First-principles data

Compound  Space group  Case  Functional  Remark  Result
Ca2C3  C2/m  -  r²SCAN+SOC  -  theoretical band gap 1.32 eV
Cu2CdHfSe2Te2  Fmm2  (001)-plane biaxial strain: +1%  r²SCAN  -  energy relative to the unstrained cell 0.917 meV/atom; mean in-plane stress, positive in tension 0.536 GPa
Zn2Hg2SeS3  P1  lattice fixed to that of Zn2Cd2SeS3  r²SCAN  -  lowest optical phonon at the zone centre (negative if imaginary) 25.99 cm⁻¹
Au4Zn2Al  I4/mmm  -  vdW-DF-cx  doubtful: it relaxed to a cell whose proportions differ from the given one's by over 8%  energy of formation -0.18 eV/atom
LaZn4Si3  P4/mmm  -  r²SCAN  -  volume 17.9 Å³/atom
HfTi4Mn  C2/m  (001)-plane biaxial strain: -2.4%  PBEsol  -  density of states within about 0.2 eV of the Fermi level 0.866 states/eV per atom; energy relative to the unstrained cell 15.70 meV/atom; mean in-plane stress, positive in tension -6.566 GPa
ordered ZnS0.4Te0.6  I-4m2  -  WC  -  mean electron mass 0.11 m_e
In4NAs2P  P3m1  -  PBEsol  -  elastic constant C44 23.05 GPa; Poisson's ratio (Hill average) 0.328; Vickers hardness (empirical estimate) 3.910 GPa; longitudinal speed of sound in a polycrystal 4.231 km/s; transverse speed of sound in a polycrystal 2.142 km/s; elastic Debye temperature 247.7 K
Zr2TiVN4  P3m1  lattice fixed to that of Zr2TiNbN4  r²SCAN  -  density of states within about 0.2 eV of the Fermi level 0.547 states/eV per atom
NaSrGaF6  P312  -  MS-PBEl  -  mean electron mass 0.60 m_e
YSc4InN6  P3m1  -  r²SCAN  -  volume 12.1 Å³/atom
CdGe3C2  P3m1  at 5 GPa  HSE06  -  volume 15.9 Å³/atom
W2IrRh  Cmmm  -  rSCAN  -  theoretical band gap 0.00 eV
Zr2SSeTe2  P3m1  pressurized to 1 GPa  SOGGA11  -  theoretical band gap 0.00 eV
Ba2AgCu  R3m  (11-20)-plane biaxial strain: -1%  r²SCAN  -  lattice constant a 4.610 Å; lattice constant c 24.87 Å; density 4.814 g/cm³; mean distance to the nearest neighbour 3.018 Å; shortest distance from Ba to its first shell of neighbours 3.374 Å; longest distance from Ba to its first shell of neighbours 3.421 Å
Cd5ZnSe4Te2  Cm  -  CAM-B3LYP  -  theoretical band gap 3.66 eV